First-principles data

C₇H₅ONS [P2₁, monoclinic]; r2SCAN+rVV10; bulk modulus B 12 GPa
TaRhPt [Imm2]; r2SCAN meta-GGA; minimum Ta–Rh interatomic distance 2.73 Å; minimum Ta–Pt interatomic distance 2.78 Å
PdZn₄ [Cmmm, orthorhombic]; r2SCAN meta-GGA; ε′(633 nm) -16; imaginary permittivity ε″ at 633 nm 24
K4CeAc3S8 [R-3m]; r2SCAN+rVV10 shifted to the HSE06 gap; RI (long-wavelength limit) 1.94; optical dielectric constant 3.78; real part of the complex refractive index at 589 nm 1.99; zero-frequency electronic birefringence Δn(0) 0.081; refractive-index anisotropy at 589 nm 0.090; constringence 31
RaCa6O(PO4)4 [R-3m]; r2SCAN meta-GGA; average net Bader charge per Ra atom 1.74 e; average net Bader charge per Ca atom 1.63 e; average net Bader charge per P atom 3.87 e; average net Bader charge per O atom -1.59 e
LaAuS₂ [C2/m, monoclinic]; r2SCAN+rVV10; V/N 27.4 Å³ per atom
TlHgZrF₇ [Cmcm, orthorhombic]; r2SCAN meta-GGA; effective mass of electrons 0.85 m0
Rb₃U₂ZrSe₆ [C2/m, monoclinic]; HSE06 hybrid DFT; calculated VBM–CBM gap 0.00 eV